Calculated properties

- Si(100)-(2×1), with one H on each dimer atom, one impact of a neutral 15 eV Ar atom, incident along the normal, on a line that passes 1.92 Å from Si 1.2 Å below the top and 0.14 Å from Si 2.5 Å below the top, slab at 0 K, at the moment of the greatest force on the projectile: r2SCAN+rVV10 on r2SCAN geometries (remark: not checked against measurements; one trajectory, not a mean) potential energy V (zero for the slab at rest with the projectile far away) 9.02 eV
- Mo(110), with half a layer of O in threefold hollows (2×1), one impact of a neutral 25 eV Ar atom, incident along the normal, aimed at a point 0.1 Å from the middle of the widest gap between the top atoms, on a line that passes 1.57 Å from Mo 0.1 Å below the top and 1.60 Å from Mo 0.1 Å below the top, slab at 0 K, at the moment of the greatest force on the projectile: r2SCAN+rVV10 on r2SCAN geometries (remark: not checked against measurements; one trajectory, not a mean) potential energy V (zero for the slab at rest with the projectile far away) 13.83 eV
- bare (0001) surface of β-Si3N4 in a reconstructed form, one impact of a neutral 5 eV H atom, incident along the normal, aimed at a point 0.1 Å from the highest Si atom, on a line that passes 0.10 Å from Si 0.6 Å below the top and 1.66 Å from N at the top, slab at 0 K, at the moment of the greatest force on the projectile: PBEsol on r2SCAN geometries (remark: not checked against measurements; one trajectory, not a mean) potential energy V (zero for the slab at rest with the projectile far away) 4.80 eV
- adsorbate-free W(100), one impact of a neutral 15 eV He atom, incidence along the surface normal, lateral distance 1.86 Å to one W at the top and 1.91 Å to another W at the top, slab temperature 0 K, at peak projectile force: PBEsol on r2SCAN geometries (remark: not checked against measurements; one trajectory, not a mean) potential energy V (zero for the slab at rest with the projectile far away) 12.94 eV
- amorphous SiO2 with a free OH surface concentration of 1.4 × 10¹⁴ cm⁻², one impact of a neutral 50 eV Ar atom, incident along the normal, aimed at a point 0.1 Å from the highest Si atom, on a line that passes 1.28 Å from O at the top and 1.96 Å from H 0.1 Å above the top, slab at 0 K, at the moment of the greatest force on the projectile: PBEsol on r2SCAN geometries (remark: not checked against measurements; one trajectory, not a mean; a learned potential made the glass) potential energy V (zero for the slab at rest with the projectile far away) 23.24 eV
- bare GaN(10-10) slab, one impact of a neutral 15 eV Ar atom, normal incidence, impact line 1.79 Å from a top N atom and 1.80 Å from a Ga atom 0.3 Å below the top, slab at 0 K, at peak force on the projectile: PBEsol on r2SCAN geometries (remark: not checked against measurements; one trajectory, not a mean) potential energy V (zero for the slab at rest with the projectile far away) 9.40 eV
- restructured clean monoclinic HfO2(001) slab, one impact of a neutral 25 eV Ar atom, normal incidence, impact parameter 1.65 Å to O (0.1 Å below the top) and 1.17 Å to another O (1.7 Å below the top), slab at 0 K, at the instant of peak force on the projectile: r2SCAN (remark: not checked against measurements; one trajectory, not a mean) potential energy V (zero for the slab at rest with the projectile far away) 7.72 eV
- unterminated amorphous Al2O3, one impact of a neutral 25 eV Ar atom, perpendicular incidence, impact site 0.1 Å from the centre of the largest hollow among the top atoms, path missing O (1.6 Å below the top) by 0.60 Å and Al (1.7 Å below the top) by 1.78 Å, slab temperature 0 K, at the time of peak projectile force: r2SCAN (remark: not checked against measurements; one trajectory, not a mean; a learned potential made the glass) potential energy V (zero for the slab at rest with the projectile far away) 8.43 eV
- adsorbate-free Ru(0001), one impact of a neutral 50 eV Ar atom, incidence along the surface normal, lateral distance 1.49 Å to one Ru at the top and 1.54 Å to another Ru at the top, slab temperature 0 K, at peak projectile force: r2SCAN+rVV10 on r2SCAN geometries (remark: not checked against measurements; one trajectory, not a mean) potential energy V (zero for the slab at rest with the projectile far away) 20.99 eV
- monolayer WS2, one impact of a neutral 5 eV Cl atom, incident along the normal, aimed at a point 0.1 Å from the highest W atom, on a line that passes 1.77 Å from S at the top and 1.80 Å from S at the top, slab at 0 K, at the moment of the greatest force on the projectile: PBEsol on r2SCAN geometries (remark: not checked against measurements; one trajectory, not a mean) potential energy V (zero for the slab at rest with the projectile far away) 2.66 eV
- free monolayer of h-BN, one impact of a neutral 5 eV Cl atom, incident along the normal, on a line that passes 0.71 Å from B at the top and 0.73 Å from N at the top, slab at 0 K, at the moment of the greatest force on the projectile: r2SCAN (remark: not checked against measurements; one trajectory, not a mean) potential energy V (zero for the slab at rest with the projectile far away) 2.70 eV
- Si0.5Ge0.5(100)-(2×1):Cl surface with one Cl bonded to each dimer atom, one impact of a neutral 50 eV Ar atom, incident at 75° from the normal, on a line that passes 1.96 Å from Cl 2.0 Å above the top and 1.78 Å from Cl 1.9 Å above the top, slab at 0 K, at the moment of the greatest force on the projectile: r2SCAN+rVV10 on r2SCAN geometries (remark: not checked against measurements; one trajectory, not a mean) potential energy V (zero for the slab at rest with the projectile far away) 2.78 eV
- AlN(0001) terminated by NH2 on 75 % and NH3 on 25 % of the top-layer Al atoms, one impact of a neutral 50 eV Ar atom, incident along the normal, on a line that passes 0.88 Å from H 0.5 Å above the top and 0.77 Å from H 0.3 Å above the top, slab at 0 K, at the moment of the greatest force on the projectile: RPBE on r2SCAN geometries (remark: not checked against measurements; one trajectory, not a mean) potential energy V (zero for the slab at rest with the projectile far away) 13.76 eV
- initially bare TiN(100), after 11.2 exchanges per nm² of N for 2 O, one impact of a neutral 25 eV Ar atom, incident along the normal, aimed at a point 0.1 Å from the highest Ti atom, on a line that passes 0.10 Å from Ti at the top and 1.69 Å from O 0.4 Å above the top, slab at 0 K, at the moment of the greatest force on the projectile: r2SCAN (remark: not checked against measurements; one trajectory, not a mean) potential energy V (zero for the slab at rest with the projectile far away) 15.82 eV